formula  symmetry  system  theory  calculated band gap [eV]
La₆C₂N(010) surface  C2/m, No. 12  5.5 Å film  GGA-PBEsol  0.00
Al₂GaN₂P(11-20) surface  P3m1, No. 156  5.0 Å film  HSE06  1.75
HgCd₂SnSe₄  I-4, No. 82  -  WC  0.66
UBC(100) surface  Cmcm, No. 63  3.6 Å film  SG4  0.00
La₄SrTe₅(100) surface  I4/mmm, No. 139  6.8 Å film  HSEsol  0.00
YScSn  P4/nmm  (101) surface, 7.7 Å film  r²SCAN  0.00
GaInZn(001) surface  C2/m, No. 12  6.0 Å film  HSE06  0.00
Al₃AgP₂Te₂  P-4m2, No. 115  -  HISS  1.49